KLaTc$_{2}$O$_{6}$ in Pmma was studied in DFT (r2SCAN), where its formation enthalpy equals -2.33 eV per atom.